Simulation summary

Bi8K2S13 (space group C2/m, monoclinic) by r2SCAN+rVV10 => energy above hull (E_hull) 0.0 meV/atom, cohesive energy Ec 3.33 eV/atom, crystal density 5.85 g/cm3, formation enthalpy with spin-orbit coupling -0.517 eV/atom
GdLi3At6 (space group C2, monoclinic) by r2SCAN+rVV10 => energy above hull (E_hull) 2 meV/atom, crystal density 6.64 g/cm3, formation enthalpy with spin-orbit coupling -1.084 eV/atom